Simulation summary

r2SCAN predicts that orthorhombic Ag1 Cs2 Cu1 O2 (Fmmm, no. 69) has an isotropic shear modulus μ (Hill approximation) of 9.41 GPa, an aggregate Young's modulus Y (VRH) of 25.16 GPa, an excess enthalpy over a mechanical mixture of I4/mmm CsAgO and I4/mmm CsCuO of -7.281 meV per atom, a polycrystalline Poisson's ratio ν (Hill average) of 0.338, a polycrystalline longitudinal elastic wave velocity vl of 2.762 km/s and a vt (polycrystal) of 1.367 km/s.
SevenNet-0 (machine-learned potential) predicts that Mg4IrNiIn2 (P-6m2) has an isotropic shear modulus μ (Hill approximation) of 26.02 GPa, an aggregate Young's modulus Y (VRH) of 70.95 GPa, a C11 of 118.1 GPa, a C12 of 83.96 GPa, a C13 of 55.68 GPa and a C33 of 152.4 GPa.
MACE-MPA-0 (machine-learned potential) predicts that RuSnPb7 (P-6) has an isotropic shear modulus μ (Hill approximation) of 7.86 GPa, an aggregate Young's modulus Y (VRH) of 22.19 GPa, a maximum zone-centre vibrational frequency of the computational cell of 117.9 cm^-1, a polycrystalline Poisson's ratio ν (Hill average) of 0.411, a polycrystalline longitudinal elastic wave velocity vl of 2.197 km/s and a vt (polycrystal) of 0.855 km/s.
PET-OMat-S (machine-learned potential) gives orthorhombic C1 Ga1 Nb3 (Cmcm, no. 63) an isotropic shear modulus μ (Hill approximation) of 90.31 GPa, an aggregate Young's modulus Y (VRH) of 232.2 GPa, a polycrystalline Poisson's ratio ν (Hill average) of 0.286, a polycrystalline longitudinal elastic wave velocity vl of 6.170 km/s, a vt (polycrystal) of 3.380 km/s and an elastic Debye temperature θD of 453.5 K.
GAM gives monoclinic ordered Cd₀.₂₅Hg₀.₂₅Zn₀.₅Se (Pm, no. 6) an isotropic shear modulus μ (Hill approximation) of 17.17 GPa, an aggregate Young's modulus Y (VRH) of 45.00 GPa, a maximum zone-centre vibrational frequency of the computational cell of 178.9 cm^-1, a polycrystalline Poisson's ratio ν (Hill average) of 0.310, a polycrystalline longitudinal elastic wave velocity vl of 3.356 km/s and a vt (polycrystal) of 1.760 km/s.
MACE-MPA-0+D3(BJ) (machine-learned potential) gives orthorhombic Hg2 O3 Zn1 (Cmc2₁, no. 36) an isotropic shear modulus μ (Hill approximation) of 15.95 GPa, an aggregate Young's modulus Y (VRH) of 45.54 GPa, a polycrystalline Poisson's ratio ν (Hill average) of 0.428, a polycrystalline longitudinal elastic wave velocity vl of 3.762 km/s, a vt (polycrystal) of 1.336 km/s and an elastic Debye temperature θD of 179.6 K.
SevenNet-0 (machine-learned potential) gives rhombohedral Bi2 Na1 O6 Sc1 (R3, no. 146) an isotropic shear modulus μ (Hill approximation) of 37.95 GPa, an aggregate Young's modulus Y (VRH) of 99.11 GPa, a C11 of 152.4 GPa, a C12 of 73.20 GPa, a C13 of 56.89 GPa and a C33 of 106.0 GPa.
PBEsol predicts that KAlS2 (C2/c) has an isotropic shear modulus μ (Hill approximation) of 9.81 GPa, an aggregate Young's modulus Y (VRH) of 25.01 GPa, a polycrystalline Poisson's ratio ν (Hill average) of 0.274, a polycrystalline longitudinal elastic wave velocity vl of 3.899 km/s and a vt (polycrystal) of 2.175 km/s.
PET-OMat-S (machine-learned potential) predicts that orthorhombic B1 Rh2 Zn1 (Cmcm, no. 63) has an isotropic shear modulus μ (Hill approximation) of 80.91 GPa, an aggregate Young's modulus Y (VRH) of 213.2 GPa, a polycrystalline Poisson's ratio ν (Hill average) of 0.318, a polycrystalline longitudinal elastic wave velocity vl of 5.611 km/s, a vt (polycrystal) of 2.900 km/s and an elastic Debye temperature θD of 420.2 K.
PET-MAD-S 1.6 (machine-learned potential) predicts that rhombohedral N1 Ti3 (R3̄c, no. 167) has an isotropic shear modulus μ (Hill approximation) of 77.95 GPa, an aggregate Young's modulus Y (VRH) of 202.4 GPa, a C11 of 260.9 GPa, a C12 of 125.0 GPa, a C13 of 105.3 GPa and a C33 of 312.7 GPa.
PET-OMAD-S (machine-learned potential) gives monoclinic As2 Ba1 P1 (C2/m, no. 12) an isotropic shear modulus μ (Hill approximation) of 21.13 GPa, an aggregate Young's modulus Y (VRH) of 53.87 GPa, a polycrystalline Poisson's ratio ν (Hill average) of 0.275, a polycrystalline longitudinal elastic wave velocity vl of 3.664 km/s, a vt (polycrystal) of 2.042 km/s and an elastic Debye temperature θD of 228.3 K.
EAM (force field) gives orthorhombic Co2 Ni2 Ta7 Zr1 (Cmm2, no. 35) an isotropic shear modulus μ (Hill approximation) of 52.67 GPa, an aggregate Young's modulus Y (VRH) of 142.7 GPa, a maximum zone-centre vibrational frequency of the computational cell of 300.9 cm^-1, an excess enthalpy over a mechanical mixture of Cmme Ta₄CoNi and Cmme Zr₄CoNi of -34.56 meV per atom, a polycrystalline Poisson's ratio ν (Hill average) of 0.354 and a polycrystalline longitudinal elastic wave velocity vl of 4.100 km/s.
PET-OMAD-S (machine-learned potential) gives monoclinic Ba3 Pb4 Zn2 (C2/m, no. 12) an isotropic shear modulus μ (Hill approximation) of 16.99 GPa, an aggregate Young's modulus Y (VRH) of 42.38 GPa, a maximum zone-centre vibrational frequency of the computational cell of 159.9 cm^-1, a polycrystalline Poisson's ratio ν (Hill average) of 0.247, a polycrystalline longitudinal elastic wave velocity vl of 2.593 km/s and a vt (polycrystal) of 1.502 km/s.
MACE-MPA-0 (machine-learned potential) predicts that monoclinic Sb3 Se2 Te2 (C2/m, no. 12) has an isotropic shear modulus μ (Hill approximation) of 10.76 GPa, an aggregate Young's modulus Y (VRH) of 26.40 GPa and a polycrystalline Poisson's ratio ν (Hill average) of 0.226.
PET-MAD-S 1.6 (machine-learned potential) gives trigonal B1 Mg2 (P3̄m1, no. 164) an isotropic shear modulus μ (Hill approximation) of 35.11 GPa, an aggregate Young's modulus Y (VRH) of 88.23 GPa, a C11 of 155.8 GPa, a C12 of 30.76 GPa, a C13 of 20.13 GPa and a C33 of 102.9 GPa.
PET-OMAD-S (machine-learned potential) predicts that MgCd2ZnTe2S2 (Cmm2) has an isotropic shear modulus μ (Hill approximation) of 16.91 GPa, an aggregate Young's modulus Y (VRH) of 45.51 GPa, a maximum zone-centre vibrational frequency of the computational cell of 306.9 cm^-1, an excess enthalpy over a mechanical mixture of P4̄2m MgCd₂ZnTe₄ and P4̄2m MgCd₂ZnS₄ of 41.74 meV per atom, a polycrystalline Poisson's ratio ν (Hill average) of 0.346 and a polycrystalline longitudinal elastic wave velocity vl of 3.850 km/s.
PBEsol predicts that ZnGa2Se2S2 (P-42m) has an isotropic shear modulus μ (Hill approximation) of 30.39 GPa, an aggregate Young's modulus Y (VRH) of 76.37 GPa, a C11 of 79.76 GPa, a C12 of 47.56 GPa, a C13 of 36.31 GPa and a C33 of 72.79 GPa.
PBEsol gives orthorhombic ordered PbS₀.₈Te₀.₂ (Immm, no. 71) an isotropic shear modulus μ (Hill approximation) of 24.32 GPa, an aggregate Young's modulus Y (VRH) of 63.62 GPa, a polycrystalline Poisson's ratio ν (Hill average) of 0.308, a polycrystalline longitudinal elastic wave velocity vl of 3.336 km/s, a vt (polycrystal) of 1.758 km/s and an elastic Debye temperature θD of 194.4 K.
r2SCAN gives chalcopyrite AgTlS₂ an isotropic shear modulus μ (Hill approximation) of 13.05 GPa, an aggregate Young's modulus Y (VRH) of 36.24 GPa, a C11 of 63.27 GPa, a C12 of 49.64 GPa, a C13 of 49.19 GPa and a C33 of 63.46 GPa.
MACE-MPA-0 (machine-learned potential) predicts that trigonal Al2 C2 Ti3 W1 (P3m1, no. 156) has an isotropic shear modulus μ (Hill approximation) of 107.4 GPa, an aggregate Young's modulus Y (VRH) of 266.8 GPa, a C11 of 318.1 GPa, a C12 of 120.0 GPa, a C13 of 93.56 GPa and a C33 of 304.4 GPa.
PET-OMat-S+D3(BJ) (machine-learned potential) gives rhombohedral Ag2 I6 Te1 (R3̄, no. 148) an isotropic shear modulus μ (Hill approximation) of 7.96 GPa, an aggregate Young's modulus Y (VRH) of 20.80 GPa, a C11 of 34.03 GPa, a C12 of 13.15 GPa, a C13 of 11.94 GPa and a C33 of 22.47 GPa.
PET-OMAD-S (machine-learned potential) gives orthorhombic Ag2 Ge1 Se1 Te2 (Cmc2₁, no. 36) an isotropic shear modulus μ (Hill approximation) of 12.03 GPa, an aggregate Young's modulus Y (VRH) of 33.16 GPa, a polycrystalline Poisson's ratio ν (Hill average) of 0.378, a polycrystalline longitudinal elastic wave velocity vl of 3.179 km/s, a vt (polycrystal) of 1.409 km/s and an elastic Debye temperature θD of 155.1 K.
PET-OMat-S (machine-learned potential) gives In5PAs2Sb2 (I-4m2) an isotropic shear modulus μ (Hill approximation) of 22.14 GPa, an aggregate Young's modulus Y (VRH) of 56.90 GPa, a C11 of 77.19 GPa, a C12 of 20.42 GPa, a C13 of 34.77 GPa and a C33 of 62.63 GPa.
PET-OMAD-S (machine-learned potential) predicts that orthorhombic ordered Mo₀.₇₅W₀.₂₅Pt (Fmm2, no. 42) has an isotropic shear modulus μ (Hill approximation) of 142.9 GPa, an aggregate Young's modulus Y (VRH) of 368.9 GPa, a maximum zone-centre vibrational frequency of the computational cell of 222.1 cm^-1, an excess enthalpy over a mechanical mixture of Pmma MoPt and Pmma WPt of -2.425 meV per atom, a polycrystalline Poisson's ratio ν (Hill average) of 0.290 and a polycrystalline longitudinal elastic wave velocity vl of 5.267 km/s.
PET-OMat-S (machine-learned potential) predicts that InGa2NAs2 (Imm2) has an isotropic shear modulus μ (Hill approximation) of 37.95 GPa, an aggregate Young's modulus Y (VRH) of 97.11 GPa, a polycrystalline Poisson's ratio ν (Hill average) of 0.280 and a Vickers hardness (empirical model) of 5.730 GPa.
PET-MAD-S 1.6 (machine-learned potential) gives orthorhombic Al4 As4 Ga3 N3 (Imm2, no. 44) an isotropic shear modulus μ (Hill approximation) of 57.23 GPa, an aggregate Young's modulus Y (VRH) of 144.7 GPa, a polycrystalline Poisson's ratio ν (Hill average) of 0.264 and a Vickers hardness (empirical model) of 8.642 GPa.
rVV10 predicts that rhombohedral Sb1 Si1 Te3 (R3̄, no. 148) has an isotropic shear modulus μ (Hill approximation) of 13.90 GPa, an aggregate Young's modulus Y (VRH) of 35.55 GPa, a C11 of 61.20 GPa, a C12 of 20.02 GPa and a C13 of 15.85 GPa.
PET-MAD-S 1.6 (machine-learned potential) predicts that rhombohedral Ag7 Ba3 Pd2 (R3̄m, no. 166) has an isotropic shear modulus μ (Hill approximation) of 19.19 GPa, an aggregate Young's modulus Y (VRH) of 51.89 GPa, a polycrystalline Poisson's ratio ν (Hill average) of 0.352, a polycrystalline longitudinal elastic wave velocity vl of 3.184 km/s, a vt (polycrystal) of 1.521 km/s and an elastic Debye temperature θD of 179.0 K.
PET-OMAD-S (machine-learned potential) predicts that monoclinic Ba3 Cu1 In1 (C2/m, no. 12) has an isotropic shear modulus μ (Hill approximation) of 7.33 GPa, an aggregate Young's modulus Y (VRH) of 18.47 GPa, a polycrystalline Poisson's ratio ν (Hill average) of 0.260, a polycrystalline longitudinal elastic wave velocity vl of 2.130 km/s, a vt (polycrystal) of 1.213 km/s and an elastic Debye temperature θD of 118.0 K.
PET-OMAD-S (machine-learned potential) predicts that Y3PSb2 (I4/mmm) has an isotropic shear modulus μ (Hill approximation) of 41.15 GPa, an aggregate Young's modulus Y (VRH) of 103.0 GPa, a C11 of 118.2 GPa, a C12 of 67.02 GPa, a C13 of 19.27 GPa and a C33 of 173.1 GPa.
LDA predicts that triclinic Pd1 Pt1 S8 Sn2 (P1̄, no. 2) has an isotropic shear modulus μ (Hill approximation) of 32.93 GPa, an aggregate Young's modulus Y (VRH) of 83.84 GPa and a polycrystalline Poisson's ratio ν (Hill average) of 0.273.
PET-OMAD-S (machine-learned potential) predicts that LaYAu8Ag4 (P4/mmm) has an isotropic shear modulus μ (Hill approximation) of 17.50 GPa, an aggregate Young's modulus Y (VRH) of 49.93 GPa, a maximum zone-centre vibrational frequency of the computational cell of 220.6 cm^-1, an excess enthalpy over a mechanical mixture of I4/mmm LaAu₄Ag₂ and I4/mmm YAu₄Ag₂ of 2.815 meV per atom and a polycrystalline Poisson's ratio ν (Hill average) of 0.426.